Calculated properties

We ran r2SCAN meta-GGA on the P–vacancy complex in Al (#225) (equilibrated vacancies, P_PH3 = P_H2 = 1 bar, provided no compound phase forms) (remark: not checked against measurements) and found that its base-10 logarithm of the solid solubility of phosphorus at 100 °C in atoms per matrix atom is -5.9 and its base-10 logarithm of the solid solubility of phosphorus at 400 °C in atoms per matrix atom is -2.1.
We ran PBEsol on HSE06 geometries on the Fe-Ca pair (Fe_Ga–Ca_Ga) in hexagonal GaN (charge +1, spin 5/2, about Cs symmetry, nucleus: Ga with 4 N at 1.92 to 1.97 Å, 6.24 Å from the atom with the most spin, mean of 2 alike) (remark: the ground state is unsure; not a gapped ground state in this method) and found that its ⁶⁹Ga quadrupolar coupling constant CQ is 15.4 MHz and its atomic spin population (Voronoi partitioning) is -0.002 electrons.